Calculated properties

Y4TeSe5 [C2/m], at 600 K
functional: r²SCAN+rVV10
median speed (heat carriers along the worst direction): 1.1 km/s
median lifetime (heat carriers along the worst direction): 5.0 ps

AuSiAs [C2]
functional: HSE06+SOC
undoped Seebeck coefficient (600 K): 96 μV/K
undoped Seebeck coefficient (900 K): 67 μV/K

GeAsP [P21]
functional: r²SCAN+rVV10 and r²SCAN
elastic constant (C44): 27.8 GPa
elastic constant (C55): 26.4 GPa
elastic constant (C66): 62.0 GPa
elastic constant (C15): -0.2 GPa
elastic constant (C25): 0.5 GPa
elastic constant (C35): 1.2 GPa

LaCa3P3 [P213]
functional: r2SCAN meta-GGA
mean on site force constant (Ca): 75 N/m
mean on site force constant (La): 114 N/m
mean on site force constant (P): 92 N/m

Ba3CdTa2O9 [P-3m1], holes
functional: r²SCAN+SOC
Seebeck coefficient at 900 K (doping 1e+18 per cm³): 861 μV/K
Seebeck coefficient at 900 K (doping 1e+19 per cm³): 663 μV/K
Seebeck coefficient at 900 K (doping 1e+20 per cm³): 465 μV/K
Seebeck coefficient at 900 K (doping 1e+21 per cm³): 268 μV/K

Sr2NbN3 [C2/c]
functional: r2SCAN meta-GGA
highest phonon frequency: 916 cm-1
highest longitudinal phonon frequency at gamma: 916 cm-1
mean phonon frequency: 305 cm-1
Debye temperature of the mean phonon frequency: 585 K
widest phonon gap: 122 cm-1
zero point energy: 56.8 meV/atom

Al2CaAs2 [R-3m], at 300 K
functional: r2SCAN meta-GGA
median free path (heat carriers): 43 nm
median speed (heat carriers): 2.8 km/s
median lifetime (heat carriers): 14 ps

PbAgPr [P63mc], electron transport
functional: r²SCAN+SOC
remark: The undoped crystal's own electrons and holes change the coefficient by 10 μV/K or more up to 10²¹ per cm³ at 300 K, up to 10²¹ at 600 K and up to 10²¹ at 900 K, and the second set's often at heavier doping and lower temperature too. Those values hang on the overlap, and on giving electrons and holes the same relaxation time. r2SCAN can close a real gap. In the DFT code and without spin-orbit coupling, HSE06 gives these bands no gap
Seebeck coefficient at 600 K (doping 1e+18 per cm³): -33 μV/K
Seebeck coefficient at 600 K (doping 1e+19 per cm³): -33 μV/K
Seebeck coefficient at 600 K (doping 1e+20 per cm³): -37 μV/K
Seebeck coefficient at 600 K (doping 1e+21 per cm³): -46 μV/K

Li3VO4·6H2O [R3], holes
functional: r²SCAN+SOC
remark: The holes are so heavy that they may hop rather than move in bands, which the calculation assumes
highest power factor over relaxation time (300 K): 4.8 ×10¹⁰ W/(m K² s)
highest power factor over relaxation time (600 K): 4.0 ×10¹⁰ W/(m K² s)
highest power factor over relaxation time (900 K): 3.1 ×10¹⁰ W/(m K² s)

SnGa4O7 [Pmn21]
functional: r2SCAN meta-GGA
spontaneous polarisation: 111 μC/cm²
switching barrier upper bound: 82.5 meV/atom
polar well depth upper bound: 58.9 meV/atom
ideal switching field upper bound: 31.8 MV/cm
non-polar reference's energy above the crystal: 58.9 meV/atom

TlErS2 [R-3m]
functional: r²SCAN+SOC
undoped carriers of each sign (900 K): 6.8e+15 per cm³

LiNbO3-type ZnPbO3, at 300 K
functional: r2SCAN meta-GGA
median free path (heat carriers): 46 nm
median speed (heat carriers): 2.4 km/s
median lifetime (heat carriers): 17 ps

half-Heusler BiNiY, electron transport
functional: HSE06+SOC
Seebeck coefficient at 900 K (doping 1e+18 per cm³): -20 μV/K
Seebeck coefficient at 900 K (doping 1e+19 per cm³): -46 μV/K
Seebeck coefficient at 900 K (doping 1e+20 per cm³): -206 μV/K
Seebeck coefficient at 900 K (doping 1e+21 per cm³): -123 μV/K

Gd2GeO5 [Pnma], at 300 K
functional: r2SCAN meta-GGA
frequency below which heat is carried (50%): 45 cm-1
frequency below which heat is carried (90%): 127 cm-1

Sr2Li3C6O6N6F [P63/m]
functional: r2SCAN meta-GGA
strongest infrared line: 1454 cm-1
strongest infrared line's intensity: 6668 km/mol
total infrared intensity: 16364 km/mol
highest polar longitudinal frequency: 1593 cm-1

tetradymite-type Bi2Te2Se [R-3m]
functional: r²SCAN+rVV10
specific heat at 300 K: 0.165 J/(g K)

Sn3Ba2O8 [C2/m]
functional: r2SCAN meta-GGA
electron Frohlich coupling: 1.82
electron polaron binding: 104 meV
electron polaron mass: 0.53 m_e
hole Frohlich coupling: 5.04
hole polaron binding: 298 meV
mean longitudinal polar phonon: 56 meV

Ag2GeO3 [P212121], electrons
functional: HSE06+SOC
Seebeck coefficient at 600 K (doping 1e+18 per cm³): -464 μV/K
Seebeck coefficient at 600 K (doping 1e+19 per cm³): -270 μV/K
Seebeck coefficient at 600 K (doping 1e+20 per cm³): -103 μV/K

Al4SrO7 [C2/c], electron transport
functional: HSE06+SOC
Seebeck coefficient at 300 K (doping 1e+18 per cm³): -386 μV/K
Seebeck coefficient at 300 K (doping 1e+19 per cm³): -196 μV/K
Seebeck coefficient at 300 K (doping 1e+20 per cm³): -60 μV/K

Cu2HgSnTe2S2 [Fmm2]
functional: r²SCAN+SOC
remark: The undoped crystal's own electrons and holes change the coefficient by 10 μV/K or more up to 10²⁰ per cm³ at 300 K, up to 10²⁰ at 600 K and up to 10²¹ at 900 K, and the second set's often at heavier doping and lower temperature too. Those values, of which some even have their sign reversed, hang on the overlap, and on giving electrons and holes the same relaxation time. r2SCAN can close a real gap. HSE06 gives these bands a gap of 0.23 eV
undoped conductivity over relaxation time (300 K): 6.0 ×10¹⁸ per Ω m s
undoped conductivity over relaxation time (600 K): 8.1 ×10¹⁸ per Ω m s
undoped conductivity over relaxation time (900 K): 11 ×10¹⁸ per Ω m s

CoSb2O6 [P-31m]
functional: r²SCAN+U
energy above hull: 82 meV/atom
density: 6.32 g/cm³
formation energy with spin-orbit coupling: -1.544 eV/atom

EuI2 [P21/c]
functional: r²SCAN+rVV10 and HSE06
electronic permittivity: 4.10
ionic permittivity: 3.57
refractive index: 2.02
birefringence: 0.044
reflectance below the gap: 0.115
electronic polarisability: 14.5 Å³ per formula unit

Mn2Sr2O4Se [Pnma], at 300 K
functional: r2SCAN meta-GGA
cubic forces at classical thermal displacements percent of harmonic: 17
four phonon percent of heat carrying phonons scattering: 7
tunnelling percent of conductivity: 9

SrLaFeSnO6 [Pc], at 300 K
functional: r²SCAN+U
median free path (heat carriers): 74 nm
median speed (heat carriers): 3.2 km/s
median lifetime (heat carriers): 14 ps

B19 IrMo [Pmma], Mo(3d) photoemission peak, reference: molybdenum, in space group 229
functional: r2SCAN meta-GGA
binding energy from the Fermi level: 227.55 eV
binding energy shift: -0.35 eV
initial state part of the shift: -0.22 eV
screening part of the shift: -0.13 eV

MoWS4 [Amm2], electron transport
functional: HSE06+SOC
Seebeck coefficient at 600 K (doping 1e+18 per cm³): -682 μV/K
Seebeck coefficient at 600 K (doping 1e+19 per cm³): -484 μV/K
Seebeck coefficient at 600 K (doping 1e+20 per cm³): -290 μV/K
Seebeck coefficient at 600 K (doping 1e+21 per cm³): -119 μV/K

Al4CdSb4S [R3m]
functional: r²SCAN+SOC
remark: The undoped crystal's own electrons and holes change the coefficient by 10 μV/K or more up to 10¹⁸ per cm³ at 900 K, and the second set's often at heavier doping and lower temperature too. Those values hang on the gap, and on giving electrons and holes the same relaxation time. r2SCAN usually makes a gap too narrow. HSE06 gives these bands a gap of 1.14 eV
undoped Seebeck coefficient with scattering by density of states (600 K): -493 μV/K
undoped Seebeck coefficient with scattering by density of states (900 K): -345 μV/K

spinel SnInCuS4 [Imma]
functional: r2SCAN meta-GGA
electronic permittivity: 8.92
ionic permittivity: 5.22
refractive index: 2.99
birefringence: 0.069
reflectance below the gap: 0.248
electronic polarisability: 25.2 Å³ per formula unit

δ′-SrSiO3 [P21/c], electron transport
functional: HSE06+SOC
highest power factor over relaxation time (300 K): 2.7 ×10¹⁰ W/(m K² s)
highest power factor over relaxation time (600 K): 7.7 ×10¹⁰ W/(m K² s)
highest power factor over relaxation time (900 K): 14 ×10¹⁰ W/(m K² s)

SnCu2Se2S [Cmc21], at 300 K
functional: r2SCAN meta-GGA
frequency below which heat is carried (50%): 28 cm-1
frequency below which heat is carried (90%): 61 cm-1

D019 Mn3Ga [P63/mmc], at 600 K
functional: r2SCAN meta-GGA
median free path (heat carriers): 5.5 nm
median speed (heat carriers): 2.0 km/s
median lifetime (heat carriers): 3.0 ps

InAuS2 [R-3m]
functional: r2SCAN meta-GGA
mean longitudinal polar phonon: 26 meV